DFT results

| crystal | symmetry | system | functional | remark | result | lab value |
|---|---|---|---|---|---|---|
| Hf5Ga2C3 | R-3m | - | PET-OMAD-S (machine-learned potential) | without LO-TO splitting | maximum zone-center phonon frequency (no LO-TO splitting) 628 cm⁻¹ | - |
| CdMg2S2O | Cm | - | LDA | - | formation energy -1.44 eV atom⁻¹ | - |
| Sr2GeS4 | P2_1/m, no. 11 | - | PBEsol | - | lowest optical-branch frequency at the BZ center (negative for an imaginary mode) -50.87 cm⁻¹; average electronic part of the relative permittivity 5.254; directionally averaged long-wavelength refractive index 2.292 | - |
| TiHfS3Se | P3m1, no. 156 | - | rVV10 | - | average volume per atom 22.0 Å^3/atom | - |
| GaAl2P3 | Imm2, no. 44 | - | r2SCAN | - | vt (polycrystal) 4.292 km/s; elastic-constant Debye temperature TD 519.0 K | - |
| BaMn2Bi2 | P-3m1 | - | HISS | not the ground state | lowest optical-branch frequency at the BZ center (negative for an imaginary mode) 46.94 cm⁻¹ | - |
| 1T-SnS2 | - | -3% biaxial strain in the (0001) plane | HSE06+D3(BJ) | - | calculated Eg (direct) 2.811 eV | unstrained SnS2 (CdI2 type (C6), P-3m1): smallest direct gap = 2.88 eV (direct transition, optical absorption) |
| ordered MgS0.8Te0.2 | I-4m2, no. 119 | +2% biaxial strain in the (001) plane | PBEsol | - | calculated Eg (direct) 2.018 eV | - |
| LaRhSi3 | I4mm, no. 107 | - | r2SCAN | - | DOS within ~0.2 eV of EF 0.339 states/eV per atom | - |
| Nb5Mo | Cmmm, no. 65 | -3.6% uniaxial strain along [010] | MACE-MPA-0 (machine-learned potential) | without LO-TO splitting | maximum zone-center phonon frequency (no LO-TO splitting) 226 cm⁻¹ | - |
| KBrF2 | P63/mmc | - | PBEsol | without LO-TO splitting | maximum zone-center phonon frequency (no LO-TO splitting) 513 cm⁻¹ | - |
| Rb2MoF4Br2 | I4/mmm, no. 139 | - | r2SCAN+rVV10 | doubtful | direction-averaged hole mass mh (harmonic mean) 2.223 m_0 | - |
| Hf2V3Pt | R-3m | -1.5% uniaxial strain along [0001] | r2SCAN+D3(BJ) | - | calculated band gap Eg 0.00 eV | - |
| CaGe2Br6 | R-3m | - | rVV10 | doubtful | direction-averaged hole mass mh (harmonic mean) 2.254 m_0 | - |
| SrCaMgPSb | Cmc21 | - | PBEsol | - | average volume per atom 27.8 Å^3/atom | - |
| ordered GaAs0.8Sb0.2 | I-4, no. 82 | - | LDA | - | formation energy -0.28 eV atom⁻¹ | - |